{"formula": "bare (110) face of tungsten", "case": "tricarbonyl(trimethylenemethane)ruthenium adsorbed on a full inhibitor layer of butanethiol (bound by BuSH → C4H9S* + ½ H2; 6.1 per nm²), less one molecule per cell,, supercell area of 1.48 nm²", "xc": "r2SCAN+rVV10", "remark": "the reference layer relaxed to a lower form", "shortest distance from the molecule's O to an inhibitor's C [Å]": 3.08, "height of the precursor's Ru above the undisturbed layer's top heavy atom [Å]": 1.9, "net Bader charge of the adsorbed molecule [e]": -0.01}